Simulation summary

Task: estimate the DFT-r2SCAN result for SnGaRh4Mg2 (P4/mmm).
Answer: bulk modulus B 170 GPa

Task: estimate the DFT-HSE06 result for U2H2I3Br (P3m1).
Answer: theoretical minimum direct band gap 1.96 eV

Q: What does DFT-r2SCAN give for YAgIn (P63/mmc)?
A: The avg. Bader charge (Y) is 1.63 e, the avg. Bader charge (Ag) is -1.02 e and the avg. Bader charge (In) is -0.62 e.

Q: What does DFT-r2SCAN give for Au2Ag3Ca3 (P-62m)?
A: The volume-specific absorption cross-section σ_abs/V of a small sphere in H₂O (400–700 nm) is 33 μm²/μm³ and the volume-specific absorption cross-section σ_abs/V of a small sphere in H₂O (700–1350 nm) is 6.5 μm²/μm³.

Q: What does DFT-r2SCAN give for FeCrNb (Amm2)?
A: The avg. Bader charge (Nb) is 0.77 e, the avg. Bader charge (Cr) is -0.19 e and the avg. Bader charge (Fe) is -0.59 e.

Task: estimate the DFT-r2SCAN result for GdRuO3 (Pnma).
Answer: a-axis hole effective mass 1.5 m₀, c-axis hole effective mass 2.0 m₀ and hole mass along the b-axis 22 m₀

Task: estimate the r2SCAN shifted to the HSE06 gap result for gamma-manganese tetraphosphide.
Answer: index of refraction at 589 nm along a principal axis tilted 31° from a 4.16, refractive index at 589 nm for light polarized along b 4.26 and refractive index at 589 nm at 35° to the c axis 4.53

Q: What does r2SCAN+rVV10 give for C8H20N14Ni (P-1)?
A: The C11 is 43.1 GPa, the C12 is 28.7 GPa, the C13 is 15.4 GPa, the C22 is 46.7 GPa, the C23 is 14.6 GPa and the C33 is 25.6 GPa.